Crystal; Space group; Functional; Result
Pt7Ag8Sn; R-3m; DFT (r2SCAN); cell volume per atom 16.4 Å3/atom
Mo5Ge3(110) slab; I4/mcm, tetragonal; DFT (r2SCAN); workfunction 4.74 eV
BeAs2O6; P4_2/mnm, tetragonal; DFT (r2SCAN); "G-modulus 144 GPa; Young's modulus 356 GPa"
InK3F6; Pn-3, cubic; DFT (r2SCAN); total magnetic moment per atom 0.00 μ_B/atom